Compound & Space group & Case & Method & Remark & Result \\
\hline
alpha-Al2O3 & R-3c & Hf on Al's site next to interstitial O, charge -1, atom: O with 3 Al at 1.87 to 2.01 Å, 1 Hf at 1.98 Å and 4 O at 2.14 to 2.42 Å, part of the defect & HSE06 ΔSCF on r2SCAN geometries & such values missed their lab check & O 1s XPS chemical shift relative to the defect-free host -1.82 eV \\
a-In-Ga-O (cation ratio In:Ga = 2:1) & - & O atom (neighbours Ga at 1.91 Å (which has 4 O), In at 2.15 Å (4 O), In at 2.23 Å (6 O), In at 2.30 Å (5 O); 2.61 Å from the defect) at an O vacancy with one H 2.6 Å away (charge -1; as H on metal; the missing O was bonded to 3 In and 1 Ga; the metals nearest to the vacant site are In at 1.7 Å, Ga at 2.2 Å, In at 2.2 Å, Ga at 2.5 Å and Ga at 3.5 Å) & LAK ΔSCF on r2SCAN geometries & not checked against measurements; a learned potential made the glass; metals trap two of the electrons, and in HSE06 such forms are almost never as stable as charge +1; without the cell's charged background, about 0.2 eV higher per unit of positive charge & O 1s core-level shift (CLS) from the mean O binding energy in the pristine film 0.18 eV \\
clean ($\bar{1}$11) face of ZrO$_2$ in the monoclinic phase & - & O atom (in C12H10Co2O6; bonded to C, and to Zr of the surface; O-C 1.15 Å, O-surface Zr 2.55 Å) of reacted dicobalt hexacarbonyl tert-butylacetylene (rearranged), θ = 0.75 nm⁻² & r2SCAN ΔSCF on r2SCAN+rVV10 geometries & not checked against measurements; other products may be lower; less sure, as electrons probably drifted into a level that the hole pulls down & core-level O 1s binding-energy shift (relative to O bonded to C in gaseous CCTBA) -0.18 eV; final-state (screening) part of the O 1s shift (relative to O bonded to C in gaseous CCTBA) -1.18 eV \\
HfO$_2$(001) (monoclinic, fluorinated, bridging F: 7.6 nm⁻²) & - & O atom (in C6H15O3Si; bonded to C and Si; one of 2 alike) of reacted Si(OEt)4 (split into C6H15O3Si (on Hf and O) and C2H5O (on Hf)), θ = 0.95 nm⁻² & r2SCAN ΔSCF on r2SCAN+rVV10 geometries & not checked against measurements; one of several forms of this termination; the surface is metastable, as it has a lower form; other products may be lower & O 1s BE shift from O bonded to C and Si in TEOS vapor 0.38 eV; initial-state part of the O 1s shift (relative to O bonded to C and Si in gaseous Si(OEt)4) 1.32 eV; final-state (screening) part of the O 1s shift (relative to O bonded to C and Si in gaseous Si(OEt)4) -0.94 eV \\
a-HfO$_2$/1L-WSe$_2$ heterostructure & - & O atom (bonded to 2 Hf at 1.96 to 2.00 Å with an angle of 107°; 3.9 Å from the defect's centre; 0.8 Å into the amorphous HfO2 from the interface) at a Se vacancy with added 2 H (charge 0; 2.0 Å into the monolayer WSe2 from the interface) in a stack & PBEsol ΔSCF on HSE06+D3(BJ) geometries & atoms' shifts narrowly missed their lab check; one small model of the interface & core-level shift (CLS) of O 1s from its mean binding energy inside the pristine (defect-free) amorphous HfO$_2$ -0.59 eV; oxygen 1s chemical shift excluding final-state screening, referred to the average photoemission line inside the amorphous HfO$_2$ film without the defect -0.40 eV; core-hole screening part of the oxygen 1s XPS peak shift from the mean position inside the defect-free amorphous HfO$_2$ layer -0.19 eV \\
HfO$_2$ on Al$_2$O$_3$ (both amorphous) & - & O atom (bonded to 1 Al at 1.80 Å and 2 Hf at 2.08 to 2.24 Å; 2.4 Å from the defect's centre; 0.8 Å into the amorphous HfO2 from the interface) at interstitial H (charge -1; 0.2 Å into the amorphous HfO2 from the interface) in a stack & r2SCAN ΔSCF on HSE06 geometries & atoms' shifts narrowly missed their lab check; one small model of the interface; includes a wider rearrangement of the stack & core-level shift (CLS) of O 1s from its mean binding energy inside the pristine (defect-free) amorphous HfO$_2$ 0.04 eV \\
HfO$_2$ on InGa$_3$Zn$_2$O$_8$ (both amorphous) & - & O atom (bonded to 4 Hf at 2.11 to 2.33 Å; 6.0 Å into the amorphous HfO2 from the interface) in a stack & HSE06 ΔSCF & atoms' shifts narrowly missed their lab check; one small model of the interface & ΔE$_B$(O 1s) referenced to the average line position inside the a-HfO$_2$ layer -0.27 eV \\
a-In–Ga–Zn–O with cation ratio In:Ga:Zn = 5:1:3 & - & O atom (neighbours Ga at 1.92 Å (which has 4 O), Zn at 2.04 Å (4 O), Zn at 2.16 Å (5 O), In at 2.25 Å (5 O); 2.76 Å from the defect) at an O vacancy holding one H (charge +1; as H on metal; the missing O was bonded to 2 In and 2 Zn; nearest metals Zn at 1.8 Å, In at 2.2 Å, In at 2.2 Å, Zn at 2.9 Å and Zn at 3.5 Å) & HSE06 ΔSCF on r2SCAN geometries & not checked against measurements; a learned potential made the glass; without the cell's charged background, about 0.2 eV higher per unit of positive charge & O 1s core-level shift (CLS) from the mean O binding energy in the pristine film 0.53 eV \\
W(001)/o-Hf$_{0.5}$Zr$_{0.5}$O$_2$/W(001) heterostructure with excess O at an areal density of 6.0 nm⁻² & - & O atom (bonded to 1 Si at 1.70 Å, 2 Hf at 2.19 to 2.28 Å and 1 Zr at 2.33 Å; bonded to the added Si; 4.4 Å into the orthorhombic Hf0.5Zr0.5O2 from the electrode's outer plane that the polarization points towards) at Si on Zr's site (3.5 Å into the orthorhombic Hf0.5Zr0.5O2 from the electrode's outer plane that the polarization points towards) in a stack & PBEsol ΔSCF on r2SCAN geometries & atoms' shifts narrowly missed their lab check; one small model of the interface; the stack has a lower, rebuilt form; atoms move off their sites & change in the same atom's O 1s binding energy on introducing the defect 1.64 eV; O 1s core-level shift in the initial-state approximation, with respect to the same atom in the absence of the defect 1.18 eV; contribution of final-state screening to the oxygen 1s XPS shift compared with the same atom without the defect 0.46 eV \\
HfZrO$_4$ (hafnium zirconate) & Pc, no. 7 & complex of Ta on the Hf site and an O vacancy defect ($\mathrm{Ta_{Hf}}$–$\mathrm{Vac_{O}}$), polar orthorhombic phase, Hf and Zr in alternate (001) planes, charge +1, on the O site with 2 Hf at 2.13 to 2.25 Å and 2 Zr at 2.13 to 2.26 Å, atom: O with 1 Ta at 1.93 Å, 1 Hf at 2.20 Å and 1 Zr at 2.24 Å, 1.9 Å from the defect & r2SCAN ΔSCF & such values missed their lab check & O 1s BE shift referenced to the same crystallographic site in the pristine host 0.44 eV; O 1s core-level binding energy shift relative to the average over O sites in the perfect crystal 0.22 eV; initial-state contribution to the O 1s core-level shift relative to the same site in the perfect crystal 0.61 eV; screening contribution to the O 1s binding-energy shift with respect to the corresponding site in the pristine crystal -0.17 eV \\
4H-SiC slab with SiO$_2$-covered polar surfaces & - & O atom (bonded to 2 Si at 1.60 to 1.70 Å with an angle of 155°; 3.1 Å from the defect's centre; 1.0 Å into the amorphous SiO2 from the interface at the Si face (0001) of 4H-SiC) at an O vacancy with added F (charge -1; 0.8 Å into the amorphous SiO2 from the interface at the Si face (0001) of 4H-SiC) in a stack & r2SCAN ΔSCF on HSE06 geometries & atoms' shifts narrowly missed their lab check; one small model of the interface; the passivant doesn't stay bonded at the defect & core-level shift (CLS) of O 1s from its mean binding energy inside the pristine (defect-free) amorphous SiO$_2$ -1.72 eV \\
pristine wurtzite ZnO(10$\bar{1}$0) & - & O atom (bonded to H and C, and to Zn of the surface; donating an H bond to O) of intact adsorbed EtOH, θ = 0.75 nm⁻² & r2SCAN ΔSCF on r2SCAN+rVV10 geometries & not checked against measurements & O 1s BE shift relative to O bonded to H and C in gaseous ethyl alcohol -0.84 eV; initial-state part of the O 1s shift (relative to O bonded to H and C in gaseous EtOH) 1.32 eV; final-state (screening) part of the O 1s shift (relative to O bonded to H and C in gaseous EtOH) -2.16 eV \\
a-In-Ga-O (cation ratio In:Ga = 1:5) & - & O atom (of a hydroxyl; neighbours Ga at 1.95 Å (which has 5 O), In at 2.20 Å (6 O); H at 0.969 Å; 0.97 Å from the defect) at interstitial H (charge -1; as a hydroxyl; nearest metals Ga at 2.5 Å, In at 2.7 Å, Ga at 2.7 Å, Ga at 2.9 Å and Ga at 2.9 Å) & r2SCAN ΔSCF & a learned potential made the glass; metals trap two of the electrons, and in HSE06 such forms are almost never as stable as charge +1; without the cell's charged background, about 0.2 eV higher per unit of positive charge & O 1s core-level shift (CLS) from the mean O binding energy in the pristine film 0.79 eV \\
cuprite (red copper oxide) & - & complex of Na on the Cu site and an interstitial H atom ($\mathrm{Na_{Cu}}$–$\mathrm{H_{i}}$), charge +1, atom: O with 1 H at 0.98 Å, 3 Cu at 1.90 to 1.96 Å and 1 Na at 2.32 Å, 1.0 Å from the defect & r2SCAN ΔSCF & such values missed their lab check & O 1s XPS chemical shift relative to the defect-free host 2.36 eV; initial-state O 1s binding-energy shift with respect to the pristine crystal 1.70 eV; final-state relaxation contribution to the O 1s BE shift from the perfect-lattice value 0.66 eV \\
amorphous Al2O3 on β-Ga2O3(-201) & - & O atom (bonded to 3 Al at 1.71 to 1.95 Å; 2.1 Å from the defect's centre; 0.9 Å into the amorphous Al2O3 from the interface) at an O vacancy (charge +2; 1.9 Å into the amorphous Al2O3 from the interface) in a stack & r2SCAN ΔSCF on HSE06 geometries & atoms' shifts narrowly missed their lab check; one small model of the interface; the glass has partly ordered & change in the same atom's O 1s binding energy on introducing the defect 1.18 eV \\
romarchite (tin(II) oxide) & - & complex of Na on the Sn site and Y on the Sn site ($\mathrm{Na_{Sn}}$–$\mathrm{Y_{Sn}}$), charge 0, atom: O with 2 Sn at 2.15 to 2.16 Å, 1 Y at 2.16 Å and 1 Na at 2.34 Å, 2.2 Å from the defect & PBEsol ΔSCF on r2SCAN geometries & such values missed their lab check & O 1s XPS chemical shift relative to the defect-free host -0.28 eV \\